At the DFT-PBE level, Mg₄SnO₅ [R3̄m] (same cell size and shape as Mg₄ZnO₅) shows a calculated direct band gap of 1.003 eV. According to HSE06@PBE, TaNbO₅ [P2₁/m] (+2.25% shear, axes [001] and [010]) has a calculated direct band gap of 4.659 eV. According to HSE06@PBE, HfZrSi₂O₈ [I4̄m2] (-4.5% (001) biaxial strain) has a calculated direct band gap of 7.763 eV. According to HSE03, InGaPAs [P3m1] (-1.6% biaxial strain in the (0001) plane) has a calculated direct band gap of 0.554 eV.